D03-ordered Fe3Al, +2% (111) biaxial strain by PBEsol -> lattice constant a 5.722 Å, density 6.898 g/cm³, mean distance to the nearest neighbour 2.429 Å, shortest distance from Al to its first shell of neighbours 2.437 Å, longest distance from Al to its first shell of neighbours 2.491 Å, strain normal to the (111) plane -0.812 % [experiment: Fe3Al (DO3, Fm-3m): density 6.72 g/cm³ (listed for Cr-containing Fe3Al (about 5% Cr, minor Mo, Nb, Zr, B)); unstrained Fe3Al (BiF3 type (D03), Fm-3m): a = 5.792 Å]
H6SeSBr2 in R3m, +0.5% (0001) biaxial strain by HSE06+D3 -> lattice constant a 5.582 Å, lattice constant c 18.29 Å, density 2.796 g/cm³, mean distance to the nearest neighbour 1.608 Å, shortest distance from Br to its first shell of neighbours 2.225 Å, longest distance from Br to its first shell of neighbours 2.269 Å
Sc4TiCd5 in P4/mmm, -1% biaxial strain in the (110) plane by PBEsol -> lattice constant a 3.444 Å, lattice constant c 17.05 Å, density 6.483 g/cm³, mean distance to the nearest neighbour 2.946 Å, shortest distance from Cd to its first shell of neighbours 2.870 Å, longest distance from Cd to its first shell of neighbours 3.477 Å
Ga4AlP3Sb2 in Imm2 by r2SCAN -> lattice constant a 4.052 Å, lattice constant b 4.056 Å, lattice constant c 28.63 Å, density 4.533 g/cm³, mean distance to the nearest neighbour 2.462 Å
Cr4FeIr4 in Imm2 by r2SCAN -> lattice constant a 3.658 Å, lattice constant b 7.834 Å, lattice constant c 7.922 Å, density 15.11 g/cm³, mean distance to the nearest neighbour 2.553 Å
Mg2InSbO6 in R3, under uniaxial strain of +2% in the [0001] direction by HSE06 -> lattice constant a 5.217 Å, lattice constant c 14.38 Å, density 5.602 g/cm³, mean distance to the nearest neighbour 2.016 Å, shortest distance from In to its first shell of neighbours 2.107 Å, longest distance from In to its first shell of neighbours 2.271 Å [experiment: unstrained Mg2InSbO6 (rhombohedral Mg3TeO6 type, R-3): density 5.43 g/cm³ (X-ray density)]
Ti5Ge2Si3 in P2/m by r2SCAN -> lattice constant a 6.757 Å, lattice constant b 2.783 Å, lattice constant c 8.163 Å, density 5.234 g/cm³, mean distance to the nearest neighbour 2.709 Å, β of the conventional cell 104.3 °
RaAgSF in P4/nmm, -1.5% uniaxial strain along [001] by HSE06 -> lattice constant a 4.362 Å, lattice constant c 9.405 Å, density 7.144 g/cm³, mean distance to the nearest neighbour 2.699 Å, shortest distance from F to its first shell of neighbours 2.710 Å, longest distance from F to its first shell of neighbours 3.084 Å